Calculated properties

[HISS] ScY2MgAs in P4/mmm: compression modulus = 59 GPa
[MACE-MPA-0 (machine-learned potential)] Hg5MgS2Te4 in P3m1: compression modulus = 37 GPa
[SevenNet-l3i5 (machine-learned potential)] MgHgZn2Te4 in P-4m2: compression modulus = 39 GPa
[PET-OMAD-S (machine-learned potential)] AlPS2TeSe in P1, periodic 1/1 multilayer: compression modulus = 19 GPa
[DFT-LDA] BaSiF6 in Fm-3m: compression modulus = 56 GPa
[HSE] GaZrCa in P4/nmm: compression modulus = 49 GPa
[MACE-MPA-0 (machine-learned potential)] NbNi2Cu in I4/mmm: compression modulus = 209 GPa
[MACE-MPA-0 (machine-learned potential)] ZnMnV in I4mm: compression modulus = 129 GPa
[PET-OMAD-S+D3(BJ) (machine-learned potential)] Mg2GeSiN4 in I-4: compression modulus = 169 GPa
[HSE] Ag2Sc3Cd in P4/mmm: compression modulus = 78 GPa
[GGA-PBEsol] AlGa2Sb2As in Imm2: compression modulus = 58 GPa
[GGA-PBEsol] PdCaO3 in P6_322: compression modulus = 106 GPa